compound	system	method	remark	EB(Pt 4f7/2) (EF = 0, calibrated to one experimental line) [eV]	Pt 4f7/2 CLS relative to the substrate component [eV]
bare Pt(111) surface	surface Pt atom (bonded to 9 Pt, and to C of the adsorbate; 0.2 Å above the adsorbate-free surface's top heavy atom; one of 3 alike) beside intact adsorbed Mo(CO)6, coverage = 0.94/nm2	RPBE ΔSCF on r2SCAN+rVV10 geometries	its lab check passed, but had no case like this; at best metastable, as a reacted form is lower	71.75	0.68